Σ11(113) GB in Al with two segregated C atoms by DFT-PBE => grain boundary energy per unit area -0.288 J/m2, work of separation W$_{sep}$ 1.80 J/m2, E$_{seg}$ of the least bound solute -0.682 eV, grain boundary expansion 0.288 Å
V Σ3(112) with B by our DFT code (PBE) => grain boundary energy per unit area -0.401 J/m2, solute segregation energy -0.748 eV per solute, E$_{seg}$ of the least bound solute -0.748 eV, grain boundary expansion 0.391 Å
V Σ5(210) GB with Zr by our DFT code (PBE) => grain boundary energy per unit area 0.526 J/m2, solute segregation energy -0.815 eV per solute, embrittlement energy 0.404 eV per solute, E$_{seg}$ of the least bound solute -0.815 eV
Σ5(210) GB in Al with two B solutes by VASP (PBEsol) => grain boundary energy per unit area 0.095 J/m2, work of separation W$_{sep}$ 1.82 J/m2, solute segregation energy -0.572 eV per solute
Al Σ5(310) with C and Sc by VASP (PBEsol) => grain boundary energy per unit area -0.131 J/m2, work of separation W$_{sep}$ 2.08 J/m2, grain boundary expansion 1.21 Å
Σ5(310) V boundary containing B and N solutes by VASP (PBEsol) => grain boundary energy per unit area -0.799 J/m2, solute segregation energy -1.65 eV per solute, embrittlement energy -0.939 eV per solute
V Σ5(210) with Hf by DFT-PBE => grain boundary energy per unit area 0.587 J/m2, solute segregation energy -0.756 eV per solute, embrittlement energy 0.240 eV per solute, E$_{seg}$ of the least bound solute -0.756 eV
Σ5(210) Cu boundary containing B and Nb solutes by VASP (PBEsol) => grain boundary energy per unit area -0.979 J/m2, work of separation W$_{sep}$ 3.70 J/m2, grain boundary expansion 0.926 Å